First-principles data

PBEsol gives W2/(OH + H)/Si(100)-(2×1) (one pair on each dimer, all OH on the same side of the row) (lowest form found, including any reaction with the surface) (remark: the same calculation in r2SCAN+rVV10 missed its lab check; an atom lies within the surface; the lowest form lies wholly beneath the top layer; it reacts with the surface, and a lower structure may well be missing) an energy per metal atom referenced to the bulk phase of the metal of 2.53 eV and an average binding energy per atom of the supported cluster, free-atom reference (positive = bound) of 6.61 eV.

RPBE//rev-vdW-DF2 gives MoF6 on F/Mo(321) at an F precoverage of 10.8 atoms/nm² (1.11 nm² cell) (remark: the same calculation in rev-vdW-DF2 missed its lab check on clean surfaces; it may split as it lands) an adsorption energy ΔE_ads (exothermic negative) of 0.36 eV.